Simulation summary

| Crystal | Space group | System | Theory | Remark | WF [eV] | experimental value |
|---|---|---|---|---|---|---|
| Ta3Te4 | P63/m, No. 176 | (0001) slab, thickness t = 5.3 Å | HISS | - | 4.55 | - |
| TaW2Mo | Imm2, No. 44 | (010) slab, thickness t = 11.2 Å | r²SCAN+SOC | - | 4.78 | - |
| Mg3Pd4Al2 | P-3m1, No. 164 | (10-10) slab, thickness t = 11.3 Å | DFT-HSE06 | - | 3.84 | - |
| CoAgCu5 | R3m | (11-20) surface, 5.2 Å film | DFT-PBEsol | - | 4.48 | - |
| HfV2Ga4 | I4/mmm, No. 139 | (101) slab, thickness t = 12.0 Å | r²SCAN+D3(BJ)-ATM+SOC | - | 4.68 | - |
| MgYGe | I4/mmm | (001) surface, 22.7 Å film | WC | - | 2.98 | - |
| BaIr4In6 | - | (001) slab, ~10 Å thick, indexed on the ordered crystal's axes | optB88-vdW | - | 4.24 | - |
| Y3Cu | P4/mmm, No. 123 | (110) slab, thickness t = 7.3 Å | DFT-HSE06 | - | 2.87 | - |
| MoPd3 | R-3m, No. 166 | (11-20) slab, thickness t = 6.9 Å | DFT-PBEsol | - | 4.56 | - |
| Co2PdNi5 | R3m | (11-20) surface, 3.8 Å film | DFT-PBEsol | - | 4.61 | - |
| phi-AgIn2 | - | (100) slab, thickness t = 13.6 Å | DFT-HSE06 | - | 4.01 | - |
| ZrNiAuAl | P-3m1, No. 164 | (10-10) slab, thickness t = 3.7 Å | DFT-PBEsol | - | 3.90 | - |
| Sc2GaSn3 | - | (001) slab, ~8 Å thick, indexed on the ordered crystal's axes | MVS | - | 4.25 | - |
| La2Pd2Sn | P4/mbm, No. 127 | (100) slab, thickness t = 3.9 Å | DFT-PBEsol | - | 2.72 | - |
| UB12 | Fm-3m | (001) surface, 7.4 Å film | MS-PBEl | - | 5.10 | UB12 (Fm-3m): work function = 2.96 eV (298 K) |
| SrMg2Y | P4/mmm | (110) surface, 5.6 Å film | DFT-r2SCAN | - | 3.19 | - |
| Cu3Sn | Pm-3m | (111) surface, 11.0 Å film | MS-B86bl | - | 4.36 | - |
| TiFeSi | Pnma | (010) surface, 3.9 Å film | DFT-HSE06 | - | 4.44 | - |
| Mg8Ag6Sn | R-3, No. 148 | (10-11) slab, thickness t = 12.8 Å | DFT (LDA) | - | 4.26 | - |
| HfNbIn | I4mm, No. 107 | (110) slab, thickness t = 17.5 Å | DFT-HSE06 | - | 4.52 | - |
| ordered HfSb0.25As0.5P0.25 | P-6m2, No. 187 | (11-20) slab, thickness t = 9.4 Å | DFT-PBEsol | - | 4.07 | - |
| Co2Pd3Ni | P3m1, No. 156 | (11-20) slab, thickness t = 5.3 Å | DFT-r2SCAN | - | 4.74 | - |
| La2Zn2In | P4/mbm | (100) surface, 7.2 Å film | N12 | - | 2.32 | - |
| Ba2Pd6GaAs | R-3m, No. 166 | (11-20) slab, thickness t = 9.9 Å | DFT-HSE06 | - | 3.79 | - |
| YIrPtSi2 | P4/nmm, No. 129 | (100) slab, thickness t = 4.1 Å | DFT-HSE06 | - | 4.41 | - |
| Ti2ZnGe3 | Amm2, No. 38 | (010) slab, thickness t = 7.3 Å | DFT-HSE06 | doubtful: the cells may differ in a second way, such as a distortion that only some of them made, so their differences needn't come from the stated change | 3.89 | - |
| Ta2Ru3 | I4/mmm, No. 139 | (110) slab, thickness t = 8.9 Å | DFT-r2SCAN | - | 4.55 | - |
| ordered TiTa0.5Nb0.5C2 | P4mm, No. 99 | (110) slab, thickness t = 4.4 Å | GAM | - | 3.33 | - |
| HfTi2Te6 | - | 2D sheet | DFT-r2SCAN | - | 4.96 | - |
| Ca3MgIn4 | P4/mmm, No. 123 | (110) slab, thickness t = 13.1 Å | HSEsol | doubtful: the cell's symmetry or starting geometry may have kept it from a lower structure | 3.41 | - |
| BaSc2As2 | I4/mmm, No. 139 | (101) slab, thickness t = 8.3 Å | DFT-r2SCAN | - | 3.08 | - |
| TaV2N | C2/m, No. 12 | (010) slab, thickness t = 4.4 Å | DFT-PBEsol | - | 4.29 | - |